compound	space group	theory	remark	bulk modulus [GPa]
hafnium gallium arsenide (HfGaAs)	#129	DFT (PBEsol)	-	114
ZrNb3C2N2	#47	PET-OMAD-S (machine-learned potential)	-	261
cobalt phosphoselenide	#31	MACE-MPA-0 (machine-learned potential)	-	142
CaBiPO6	#149	DFT (PBEsol)	-	111
Cd2Zn2STe3	Pmm2	DFT (PBEsol)	-	50
sodium silver bromide (Na2AgBr3)	#71	SevenNet-l3i5+D3(BJ) (machine-learned potential)	-	29
cesium silver bromide (CsAg2Br3)	#71	SevenNet-0+D3(BJ) (machine-learned potential)	-	25
potassium zinc antimonide (KZn4Sb3)	#123	HSE06 hybrid DFT	-	27
ordered AgI0.25Cl0.25Br0.5	#82	HISS	-	29
boron sulfide	#36	DFT (PBEsol)	-	77
intermetallic Mg3Y6CuNi2	#65	DFT (PBEsol)	-	52
titanium iridium silicide (Ti2IrSi5)	#21	PET-OMat-S (machine-learned potential)	-	144
intermetallic VPd2Zn	#69	MACE-MPA-0 (machine-learned potential)	-	139
ordered Al2Sn0.5Si0.5S	#82	DFT (PBEsol)	-	62
calcium gold phosphide (Ca2AuP)	#225	PET-OMat-S (machine-learned potential)	-	52
ordered Mg0.5Cd0.25Zn0.25Te0.25Se0.75	#25	DFT (PBEsol)	-	49
TiAu5	P-62m	PET-OMat-S (machine-learned potential)	-	140
intermetallic Ta2Ni2Sn	#65	HISS	-	197
Al2S2Se	#71	PET-MAD-S 1.6 (machine-learned potential)	-	74
La3Zn2Ge	Cmmm	DFT (PBEsol)	-	56
ordered Hg0.4Zn0.6S0.2Te0.8	#160	DFT (PBEsol)	-	48
TiNbMo3Al	Amm2	PET-MAD-S 1.6 (machine-learned potential)	doubtful: the cell is unstable against strain in DFT	159
intermetallic Ca3Y2ScPt6	#5	DFT (PBEsol)	-	89
intermetallic Ti2ZnAl3	#65	PET-OMat-S (machine-learned potential)	-	101